Computed values

PBE0 predicts that Sc2TiSiO7 (Cm, monoclinic) (remark: doubtful: it includes the strain energy of another functional's geometry) has an energy of mixing from Sc2Si2O7 and Sc2Ti2O7 in the C2/m structure of 10.26 meV/atom.